Simulation summary

| Crystal | System | Method | Remark | Highest temperature of the ALD window (scanned from 50 to 400 °C) [°C] |
|---|---|---|---|---|
| thermal ALD of Ru on Ru(10-15) using Ru(chd)(CO)3 followed by O3 and then H2 | doses: 10 Pa for 2 s then 100 Pa for 10 s then 100 Pa for 10 s, with 5 s purges, chd: 1,3-cyclohexadiene | a mean-field microkinetic model on r2SCAN+rVV10//rev-vdW-DF2 (worse than guessing on published processes) | this model missed its lab check; every site acts as a step edge in the model; the precursor already loosens a ligand as it lands; the model has no sink for the precursor's carbon, so any that stays limits growth; no sign that the precursor is stable; saturation is unsure, as dense layers rebuild the surface; the window has gaps; near this end, the cycles swing, perhaps falsely, and their mean is taken | 175 |
| thermal ALD of Ir on Ir(100) from Ir(C2H4)2Cp, then NH3 | doses: 10 Pa for 2 s then 100 Pa for 10 s, with 5 s purges | a mean-field microkinetic model on optB88-vdW//rev-vdW-DF2 (worse than guessing on published processes) | this model missed its lab check; the model has no sink for the precursor's carbon, so any that stays limits growth; no sign that the precursor is stable | 400 |
| thermal atomic layer deposition of CoSi from CoCp2, SiCl4 and H2 (pulsed in that order) on CoSi(100) terminated by both cobalt and silicon | doses: 10 Pa for 2 s then 100 Pa for 10 s then 100 Pa for 10 s, with 5 s purges | a mean-field microkinetic model on rev-vdW-DF2 (worse than guessing on published processes) | this model missed its lab check; growth from the precursor alone may be false; the model has no sink for the precursor's carbon, so any that stays limits growth; no sign that the precursor is stable; rests on which adsorbates are assumed to crowd each other; the precursor may go on decomposing, so the real window may end far lower; the film may be impure; near this end, the deposit may be partly another silicide or the metal | 400 |